First-principles data

H_i–H_i in boron nitride [F-43m] (C3v-symmetric defect, net charge 0) was studied in HSE06 at r2SCAN's lattice, where its length of the defect's H-N bond equals 0.983 Å, its r(H···N), nearest acceptor faced by the defect's H closest to N equals 2.037 Å and its shortest H–B bond length at the defect equals 1.091 Å.